Calculated properties

DFT-r2SCAN gives Y3VCo8 [R3m] a total magnetic moment per atom of 1.0 μB/atom.
rMGGAC predicts that Pb2NiF6 [P-3m1] has a total magnetic moment per atom of 0.2 μB/atom.
r²SCAN+rVV10 gives Mo3VS8 [P-6m2, no. 187] (at a pressure of 4.5 GPa) a total magnetic moment per atom of 0.1 μB/atom.
TM gives Fe2Co3Ga [P-3m1, no. 164] (+3% biaxial strain parallel to (0001)) a total magnetic moment per atom of 1.7 μB/atom.